Calculations on the gas-phase dissociative electron attachment e⁻ + SiCl2(NMe2) → SiCl(NMe2) + Cl⁻ with B2GP-PLYP-D3(BJ)//ωB97X-D3(BJ) (remark: not checked against measurements) yield a reaction threshold energy from thermochemistry at 0 K of -0.84 eV.
With r²SCAN, we obtain for a vacancy of O in monoclinic ZrO2 (space group P21/c) (on the O site with 3 Zr neighbours at a mean 2.09 Å, net spin 1 μB at charge +1 and 0 μB at charge 0, in a metastable form at charge 0) (remark: the host also self-traps holes; such energies were too low in their lab check) a vertical emission energy for radiative hole capture at charge state 0 of 2.54 eV.
With ωB97M-V/SMD//B3LYP-D4, we obtain for the attack of OH⁻, accompanied by N(CH3)4⁺, that cleaves the Si–O bond of Si(OH)F2-OSiH3 (a molecular model of SiO2) in water (3 extra explicit H2O, [preassociated etchant] = 1 M, associative alternative to the lowest-energy path found) (remark: this method missed its lab check) a free energy of activation ΔG_act (25 °C, max. rise from reactants or any prior minimum) of 59.1 kJ/mol.
With B3LYP-D4/C-PCM with 12 explicit outer waters, we obtain for [Fe(C4H4O6)(H2O)4]+ in aqueous media (octahedral, sextet, ligand bound by 1 alcohol O and 1 carboxyl O, protonated at alcohol O and carboxyl O; ligand, in any protonation state: L-tartrate) a mean bond length from Fe to the ligand's alcohol O of 1.898 Å, a ⟨r(Fe–O_carboxyl)⟩ of 2.026 Å, an average Fe–Ow bond distance of 2.089 Å, a number of hydrogen bonds donated to outer-sphere water molecules of 8 and a count of accepted hydrogen bonds from outer-sphere water of 4.
Calculations on a Sb_Si center in β-N4Si3 (charge 0, spin 1/2, about Cs symmetry, nucleus: Sb with 4 N at 1.99 to 2.03 Å, part of the defect and with the most spin) with PBEsol on HSE06 geometries (remark: this charge is never the stable one; the isotropic part lacks core polarization; in a test radical the isotropic part was over 25% off the all-electron value) yield an A_iso(¹²¹Sb) of 9802 MHz and a ¹²¹Sb dipolar hyperfine coupling T (A∥ = a_iso + 2T) of 91.9 MHz.
With HSE06 on r2SCAN geometries, we obtain for a Zn atom (bonded to 4 O; 3.48 Å from the defect) at an O vacancy holding two H (charge 0; as two H on metals; the missing O was bonded to 3 In and 1 Zn; nearest metals Zn at 1.9 Å, In at 2.1 Å, In at 2.2 Å, In at 2.7 Å and Zn at 3.2 Å) in amorphous In-Zn oxide (In:Zn = 1:1) (remark: such values missed their lab check; a learned potential made the glass) a ⁶⁷Zn NMR quadrupolar coupling parameter C_Q of 16.9 MHz.
With GGA-PBEsol, we obtain for t-ZrO2:Pb (P42/nmc) with 3.12% Pb on the cation sublattice and 1.56% charge-compensating V_O on the O sublattice (fully relaxed, single Zr31PbO63 SQS) (remark: the same calculation in r2SCAN+rVV10 missed its lab check) an energy above the polar orthorhombic phase (Pca2_1) of 25.0 meV per formula unit.
With BEEF-vdW on rescaled rev-vdW-DF2 geometries, we obtain for substitutional Ru on the Si site 0.6 Å below the Ni-terminated δ-Ni2Si(100) surface (axis convention b < a < c) (remark: the same calculation in rev-vdW-DF2 missed its lab check on pure metals; the clean slab may be magnetic) a substitution energy of Ru for Si relative to bulk Ru and bulk Si of 2.73 eV.
Calculations on the L12 Al3Sc(111) / 3 atomic planes of N-terminated rock-salt TiN(111) / L12 Al3Sc(111) junction (in bottom-up order, commensurate supercell of 1:4:1 surface cells, at most 2.3% strain, no twist between close-packed rows, electrodes mutually aligned) with LAK + Landauer transport (remark: the same calculation in r2SCAN missed its lab check on sharp joins of pure metals; an idealized interface) yield a RA product of 4.73 fΩ m², a mean probability of electron backscattering at the interface of 71.8 % and an area-normalised Landauer conductance, G/A of 0.1518 ×10¹⁵ S/m².
With rev-vdW-DF2, we obtain for Ir grown pseudomorphically on monolayer WS2 (remark: the same calculation in r2SCAN+rVV10 missed its lab check on wetting) an energy cost per film atom of growing monolayer 1 from strain-free bulk metal (negative when wetting is favoured) of 2.95 eV, a layer-resolved formation energy per atom, ML 2, relative to unstrained bulk metal of 0.67 eV, a layer-resolved formation energy per atom, ML 3, relative to unstrained bulk metal of 0.67 eV, a Δγ = (EML/sub − E_sub − N E_bulk)/A of 5.43 J/m^2 and an adsorption energy per atom of the first monolayer, free-atom reference (positive = exothermic) of 4.75 eV.
Calculations on an O atom (neighbours Zn at 2.03 Å (which has 4 O), In at 2.19 Å (4 O), In at 2.21 Å (5 O), In at 2.23 Å (5 O); 3.51 Å from the defect) at an O vacancy (charge +1; the missing O was bonded to 3 In; nearest metals In at 2.1 Å, In at 2.2 Å, In at 2.3 Å, Ga at 3.0 Å and Ga at 3.4 Å) in amorphous In-Ga-Zn oxide (In:Ga:Zn = 3:2:1) with HSE06 on r2SCAN geometries (remark: a learned potential made the glass; it may ionize in a larger cell; this form is never the stable one in HSE06) yield a spin-up minus spin-down s-electron count in the atomic PAW sphere of 0.007 electrons and a p contribution to the atom's net spin in its projector augmented-wave (PAW) sphere of 0.035 electrons.
With r2SCAN ΔSCF, we obtain for C on Al's site next to interstitial O in alpha-Al2O3 (space group R-3c) (charge +1, atom: Al with 5 O at 1.81 to 1.94 Å, 3.8 Å from the defect) (remark: such values missed their lab check, which had only other elements) a ΔBE(Al 2p) vs. defect-free bulk of 0.80 eV, an initial-state Al 2p binding-energy shift with respect to the pristine crystal of 0.81 eV and a screening contribution to the Al 2p binding-energy shift with respect to the pristine crystal of -0.01 eV.
With LAK on r2SCAN geometries, we obtain for an In atom (neighbours O at 2.12, 2.17, 2.18, 2.18, 2.24 and 2.24 Å; nearest metal Zn at 2.88 Å; 3.36 Å from the defect) at interstitial H (charge 0; as H on metal; nearest metals Zn at 1.7 Å, In at 2.5 Å, Zn at 3.1 Å, In at 3.1 Å and In at 3.3 Å) in amorphous indium gallium zinc oxide with an atomic ratio of In:Ga:Zn = 5:1:6 (remark: a learned potential made the glass; the structure isn't a minimum in HSE06; the isotropic part lacks core polarization; this form is never the stable one in HSE06) a Fermi contact term for ¹¹⁵In of -57.0 MHz, an A_min(¹¹⁵In) (hyperfine principal value of smallest magnitude) of -54.7 MHz, a ¹¹⁵In A-tensor principal value (middle by absolute value) of -56.1 MHz and a largest-magnitude principal value of the ¹¹⁵In hyperfine tensor of -60.0 MHz.
Calculations on the reaction O-H* + HfI4 → O-HfI3* + HI at a full inhibitor layer of butylphosphonic acid (bound by BuPO3H2 + OH* → PC4H10O3* + H2O; 3.4 per nm²) on OH-terminated amorphous SiO2 (4.1 OH nm⁻²) (A = 1.45 nm² per cell) with ωB97M-V//r2SCAN+rVV10 (remark: not checked against measurements; one patch of a glass that a learned potential made; the separated products may be too high; the slab has a lower form) yield a reaction energy from the separated reactants to the separated products of -0.18 eV.
With DD-RSH-CAM, we obtain for a B_N center in GaN a dNN(B–N) at q = +4 of 1.49 Å, a B displacement from the ideal lattice site, charge state +4 of 3.05 Å, a dNN(B–Ga) at q = 0 of 2.03 Å, a B displacement from the ideal lattice site, charge state 0 of 0.06 Å, a dNN(B–Ga) at q = -1 of 1.99 Å and a B displacement from the ideal lattice site, charge state -1 of 0.05 Å.
With ωB97M-V with measured sublimation enthalpies and rev-vdW-DF2's formation energy of the solid, we obtain for the reaction Ni(CH2CHCH2)2(g) + 3 AlH(CH3)2(g) → NiAl3(s) + 6 C2H2(g) + 19/2 H2(g) (remark: this method missed its lab check) a heat of reaction at 298 K (ΔH) of 10.91 eV.